{"formula": "nickel tantalate", "sg": "P42/mnm, tetragonal", "xc": "r2SCAN+D3", "longitudinal speed of sound [km/s]": 6.34, "transverse speed of sound [km/s]": 3.34, "Debye temperature [K]": 486}
{"formula": "K3Mo10O30", "sg": "C2/m", "expt.": "K0.30MoO3 (alloy, C2/m): Debye temperature 320 K (calorimetric, low-temperature specific heat)", "xc": "vdW-DF-cx", "longitudinal speed of sound [km/s]": 4.72, "transverse speed of sound [km/s]": 2.85, "Debye temperature [K]": 348}